Crystal & Space group & System & Method & Remark & Result \\
\hline
CsCdCl$_{2}$Br & P4/mmm & - & GAM & - & calculated energy band gap 1.55 eV \\
InAl$_{2}$As$_{2}$Sb & Pm & - & MACE-MPA-0 (machine-learned potential) & - & formation energy -0.27 eV/atom \\
BaZnGa$_{3}$ & I$\bar{4}$m2 & - & PBEsol & - & formation energy -0.43 eV/atom \\
TiZrTaSe6 & P3m1 & +0.75% biaxial strain in the (0001) plane & rVV10 & - & V/N 23.9 Å³ per atom \\
Zr$_{2}$TiNb$_{6}$ & Fmmm & pressure: 9 GPa & r2SCAN & - & cell parameter a 4.644 Å; cell length b 9.903 Å; lattice parameter c 14.02 Å; calculated density 8.117 g/cc; mean distance to the closest neighbouring atom 2.773 Å; shortest Ti–X distance (X in the first shell) 2.891 Å \\
ordered SnS$_{0.4}$Se$_{0.2}$Te$_{0.4}$ & C2/m & same cell size and shape as Pb$_{5}$S$_{2}$SeTe$_{2}$ & PBEsol & - & calculated energy band gap 0.00 eV \\
Nb$_{4}$Rh & R$\bar{3}$m & - & r2SCAN & doubtful & Drude plasma frequency for light polarized along c 5.245 eV \\
TaCuGeSi & P4/nmm & on the lattice of HfCuGeSi & HSE06 & - & calculated energy band gap 0.00 eV \\
NaBaSF & P4/nmm & ε_[001] = +3.6%, uniaxial & PBEsol+D3(BJ) & - & elastic strain energy 3.941 meV atom⁻¹; uniaxial stress σ (positive in tension) 1.713 GPa \\
VNbCSn & P$\bar{3}$m1 & - & r2SCAN & - & formation energy -0.45 eV/atom \\
TaWPt$_{6}$ & P$\bar{6}$m2 & - & LDA & - & electronic density of states near the Fermi level (within about 0.2 eV) 0.426 states/eV per atom \\
LaPdGe$_{2}$Si & I4mm & biaxial ε$_{∥}$ = -1%, (100) plane & MACE-MPA-0 (machine-learned potential) & without LO-TO splitting & highest phonon wavenumber at q = 0 (without LO–TO splitting) 310 cm-1 \\
Hf3ZrCN3 & Pm-3m & - & r2SCAN+SOC & - & electronic density of states near the Fermi level (within about 0.2 eV) 0.270 states/eV per atom \\
AgZn$_{2}$InO$_{4}$ & I$\bar{4}$2m & ε_[110] = -1%, uniaxial & r2SCANh & - & calculated energy band gap 0.89 eV \\
ordered CsCuTe$_{0.75}$Se$_{0.25}$ & Cm & ε_[100] = -3%, uniaxial & PBEsol & - & softest optical mode frequency at q = 0 (negative if unstable) 14.92 cm-1; direction-averaged optical dielectric constant 4.869; directionally averaged long-wavelength refractive index 2.207 \\
PtNi$_{5}$ & P$\bar{6}$m2 & biaxial ε$_{∥}$ = -1.5%, (0001) plane & PET-OMat-S (machine-learned potential) & - & V/N 11.7 Å³ per atom \\